At the vdW-DF2 level, ScIn2Al (space group P4/mmm) (on the lattice of YIn2Al) shows a lowest ω_opt(Γ) (< 0 if imaginary) of 47.39 cm^-1.

At the MACE-MPA-0 (machine-learned potential) level, Ag3BiS4 (space group C2/m) shows a lowest ω_opt(Γ) (< 0 if imaginary) of 43.91 cm^-1.